DFT results

According to r²SCAN, Sr2NiPt4Sb3 (P-4m2) has an occupation n_5p per Sb atom of 3.7 and a mean energy of the filled antimony 5p states measured from the Fermi level of -3.97 eV.

According to r²SCAN, tetragonal HfNb2Pd9 (No. 139) has an occupation n_5d per Hf atom of 2.8, a mean energy of the filled hafnium 5d states measured from the Fermi level of -3.03 eV, an occupation n_4d per Nb atom of 4.0, a mean energy of the filled niobium 4d states measured from the Fermi level of -3.04 eV, an occupation n_4d per Pd atom of 9.2 and a mean energy of the filled palladium 4d states measured from the Fermi level of -3.39 eV.

According to r²SCAN, orthorhombic PtCuZn (No. 44) has an occupation n_5d per Pt atom of 9.3, a mean energy of the filled platinum 5d states measured from the Fermi level of -3.32 eV, an occupation n_3d per Cu atom of 9.8, a mean energy of the filled copper 3d states measured from the Fermi level of -2.75 eV, an occupation n_3d per Zn atom of 10 and a mean energy of the filled zinc 3d states measured from the Fermi level of -7.49 eV.

According to r²SCAN, hexagonal FeCoP (No. 189) has an occupation n_3d per Fe atom of 7.0, a mean energy of the filled iron 3d states measured from the Fermi level of -2.17 eV, an occupation n_3d per Co atom of 7.9, a mean energy of the filled cobalt 3d states measured from the Fermi level of -2.11 eV, an occupation n_3p per P atom of 3.7 and a mean energy of the filled phosphorus 3p states measured from the Fermi level of -5.61 eV.

At the r2SCAN+rVV10 level, triclinic CdSb2H4F16 (No. 2) shows an occupation n_4d per Cd atom of 10, a band center ε_4d − E_VBM of occupied Cd states of -4.32 eV, an occupation n_5s per Sb atom of 0.6, a band center ε_5s − E_VBM of occupied Sb states of -6.90 eV, an occupation n_5p per Sb atom of 0.8 and a band center ε_5p − E_VBM of occupied Sb states of -3.49 eV.

According to r²SCAN, monoclinic K2CeUN4 (No. 10) has an occupation n_6d per U atom of 2.0, a band center ε_6d − E_VBM of occupied U states of -2.52 eV, an occupation n_5f per U atom of 2.6, a band center ε_5f − E_VBM of occupied U states of -1.30 eV, an occupation n_2p per N atom of 3.9 and a band center ε_2p − E_VBM of occupied N states of -1.73 eV.

At the r²SCAN level, La3PtAg (C2/m) shows an occupation n_5d per La atom of 2.2, a mean energy of the filled lanthanum 5d states measured from the Fermi level of -1.64 eV, an occupation n_4f per La atom of 0.1, a mean energy of the filled lanthanum 4f states measured from the Fermi level of -1.81 eV, an occupation n_5d per Pt atom of 8.9 and a mean energy of the filled platinum 5d states measured from the Fermi level of -3.60 eV.

At the r²SCAN level, monoclinic Zr2V4Zn3N3 (No. 15) shows an occupation n_2p per N atom of 4.1 and a mean energy of the filled nitrogen 2p states measured from the Fermi level of -6.05 eV.

According to r²SCAN, tetragonal NaBeVO4 (No. 82) has an occupation n_3d per V atom of 2.9, a band center ε_3d − E_VBM of occupied V states of -2.86 eV, an occupation n_2p per O atom of 4.9 and a band center ε_2p − E_VBM of occupied O states of -1.84 eV.

At the r2SCAN+rVV10 level, orthorhombic Bi2CuS4 (No. 62) shows an occupation n_6s per Bi atom of 1.9, a mean energy of the filled bismuth 6s states measured from the Fermi level of -10.16 eV, an occupation n_6p per Bi atom of 2.2, an occupation n_3d per Cu atom of 9.6, a mean energy of the filled copper 3d states measured from the Fermi level of -2.11 eV and an occupation n_3p per S atom of 4.7.

According to r2SCAN+rVV10, monoclinic C14H12N2O5S (No. 4) has an occupation n_2p per C atom of 2.8, a band center ε_2p − E_VBM of occupied C states of -4.29 eV, an occupation n_1s per H atom of 0.7, a band center ε_1s − E_VBM of occupied H states of -5.27 eV, an occupation n_2p per O atom of 4.6 and a band center ε_2p − E_VBM of occupied O states of -3.14 eV.

According to r2SCAN+rVV10, triclinic ZnCN3H6I3 (No. 1) has an occupation n_3d per Zn atom of 10, a band center ε_3d − E_VBM of occupied Zn states of -6.30 eV, an occupation n_2p per C atom of 1.8, a band center ε_2p − E_VBM of occupied C states of -7.41 eV, an occupation n_2p per N atom of 4.2 and a band center ε_2p − E_VBM of occupied N states of -6.26 eV.

According to r2SCAN+rVV10, C12H14Cl2N2 (Pnnm) has an occupation n_3p per Cl atom of 5.7 and a band center ε_3p − E_VBM of occupied Cl states of -0.17 eV.

At the r2SCAN+rVV10 level, monoclinic C8H22I6N2Sn2 (No. 15) shows an occupation n_2p per N atom of 3.7, a band center ε_2p − E_VBM of occupied N states of -8.90 eV, an occupation n_1s per H atom of 0.6, a band center ε_1s − E_VBM of occupied H states of -5.90 eV, an occupation n_5s per Sn atom of 1.9 and a band center ε_5s − E_VBM of occupied Sn states of -5.23 eV.

At the r²SCAN level, Ti3GaN (P4/mbm) shows an occupation n_3d per Ti atom of 2.8, a mean energy of the filled titanium 3d states measured from the Fermi level of -2.12 eV, an occupation n_4s per Ga atom of 1.2, a mean energy of the filled gallium 4s states measured from the Fermi level of -7.26 eV, an occupation n_4p per Ga atom of 2.7 and a mean energy of the filled gallium 4p states measured from the Fermi level of -2.65 eV.

According to r²SCAN, rhombohedral SrYIn4O8 (No. 160) has an occupation n_2p per O atom of 5.0 and a mean energy of the filled oxygen 2p states measured from the Fermi level of -4.73 eV.

According to r2SCAN+U, monoclinic K4LiPu3O8 (No. 12) has an occupation n_3p per K atom of 5.9, a mean energy of the filled potassium 3p states measured from the Fermi level of -15.02 eV, an occupation n_6d per Pu atom of 1.4, a mean energy of the filled plutonium 6d states measured from the Fermi level of -4.60 eV, an occupation n_5f per Pu atom of 4.9 and a mean energy of the filled plutonium 5f states measured from the Fermi level of -2.18 eV.

At the r²SCAN level, Ba3Ga3NbSi2O14 (P321) shows an occupation n_4d per Nb atom of 2.5, a band center ε_4d − E_VBM of occupied Nb states of -3.12 eV, an occupation n_3p per Si atom of 0.9, a band center ε_3p − E_VBM of occupied Si states of -3.60 eV, an occupation n_2p per O atom of 5.1 and a band center ε_2p − E_VBM of occupied O states of -1.93 eV.

According to r2SCAN+rVV10, tetragonal BaMn2Bi2 (No. 139) has an occupation n_5p per Ba atom of 6.0, a band center ε_5p − E_VBM of occupied Ba states of -14.36 eV, an occupation n_3d per Mn atom of 5.5, a band center ε_3d − E_VBM of occupied Mn states of -3.53 eV, an occupation n_6s per Bi atom of 1.8 and a band center ε_6s − E_VBM of occupied Bi states of -10.96 eV.

According to r²SCAN, YFeSn3 (Amm2) has an occupation n_4d per Y atom of 2.2, a mean energy of the filled yttrium 4d states measured from the Fermi level of -2.24 eV, an occupation n_3d per Fe atom of 6.8, a mean energy of the filled iron 3d states measured from the Fermi level of -2.64 eV, an occupation n_5s per Sn atom of 1.5 and a mean energy of the filled tin 5s states measured from the Fermi level of -7.42 eV.

At the r²SCAN level, tetragonal Ta4Nb4Tc (No. 139) shows an occupation n_5d per Ta atom of 3.9, a mean energy of the filled tantalum 5d states measured from the Fermi level of -1.93 eV, an occupation n_4d per Nb atom of 4.3, a mean energy of the filled niobium 4d states measured from the Fermi level of -1.70 eV, an occupation n_4d per Tc atom of 6.1 and a mean energy of the filled technetium 4d states measured from the Fermi level of -2.34 eV.

At the r²SCAN level, monoclinic Sc6As3SeS2 (No. 12) shows an occupation n_3d per Sc atom of 1.9, a mean energy of the filled scandium 3d states measured from the Fermi level of -3.40 eV, an occupation n_4s per As atom of 1.6, a mean energy of the filled arsenic 4s states measured from the Fermi level of -11.65 eV, an occupation n_4p per As atom of 4.1 and a mean energy of the filled arsenic 4p states measured from the Fermi level of -3.47 eV.

According to r²SCAN, TiNiRuRh (Pmmm) has an occupation n_3d per Ti atom of 2.8, a mean energy of the filled titanium 3d states measured from the Fermi level of -2.46 eV, an occupation n_3d per Ni atom of 8.7, a mean energy of the filled nickel 3d states measured from the Fermi level of -2.02 eV, an occupation n_4d per Ru atom of 7.4 and a mean energy of the filled ruthenium 4d states measured from the Fermi level of -2.61 eV.

At the r2SCAN+U level, Cs4CeF7 (C2/m) shows an occupation n_2p per F atom of 5.7 and a band center ε_2p − E_VBM of occupied F states of -4.78 eV.

According to r2SCAN+U+rVV10, TiGe2F8 (C2/m) has an occupation n_2p per F atom of 5.5 and a band center ε_2p − E_VBM of occupied F states of -3.90 eV.

At the r²SCAN level, trigonal K2Ca2Ge2O7 (No. 162) shows an occupation n_3p per K atom of 6.0, a band center ε_3p − E_VBM of occupied K states of -12.08 eV, an occupation n_4s per Ge atom of 0.5, a band center ε_4s − E_VBM of occupied Ge states of -6.21 eV, an occupation n_4p per Ge atom of 1.0 and a band center ε_4p − E_VBM of occupied Ge states of -3.15 eV.

According to r²SCAN, orthorhombic BaLa3Al2 (No. 26) has an occupation n_5p per Ba atom of 5.8, a mean energy of the filled barium 5p states measured from the Fermi level of -14.00 eV, an occupation n_5d per La atom of 2.3, a mean energy of the filled lanthanum 5d states measured from the Fermi level of -1.36 eV, an occupation n_4f per La atom of 0.1 and a mean energy of the filled lanthanum 4f states measured from the Fermi level of -0.85 eV.

According to r²SCAN, tetragonal LiSrNb2O6F (No. 119) has an occupation n_4d per Nb atom of 2.5, a band center ε_4d − E_VBM of occupied Nb states of -3.83 eV, an occupation n_2p per O atom of 4.9, a band center ε_2p − E_VBM of occupied O states of -2.42 eV, an occupation n_2p per F atom of 5.7 and a band center ε_2p − E_VBM of occupied F states of -4.09 eV.

At the r2SCAN+rVV10 level, tetragonal CeBiOS2 (No. 129) shows an occupation n_5d per Ce atom of 1.3, a mean energy of the filled cerium 5d states measured from the Fermi level of -4.58 eV, an occupation n_4f per Ce atom of 1.1, a mean energy of the filled cerium 4f states measured from the Fermi level of -0.80 eV, an occupation n_6s per Bi atom of 1.9 and a mean energy of the filled bismuth 6s states measured from the Fermi level of -11.43 eV.

According to r²SCAN, monoclinic LaScPd3 (No. 14) has an occupation n_4d per Pd atom of 9.3 and a mean energy of the filled palladium 4d states measured from the Fermi level of -3.22 eV.

At the r²SCAN level, monoclinic CsAsIF3 (No. 12) shows an occupation n_5p per I atom of 5.5, a band center ε_5p − E_VBM of occupied I states of -0.89 eV, an occupation n_2p per F atom of 5.6 and a band center ε_2p − E_VBM of occupied F states of -5.32 eV.

At the r²SCAN level, monoclinic YbTaF7 (No. 11) shows an occupation n_5d per Yb atom of 0.6, a band center ε_5d − E_VBM of occupied Yb states of -8.65 eV, an occupation n_4f per Yb atom of 13.8, a band center ε_4f − E_VBM of occupied Yb states of -0.04 eV, an occupation n_5d per Ta atom of 2.1 and a band center ε_5d − E_VBM of occupied Ta states of -9.51 eV.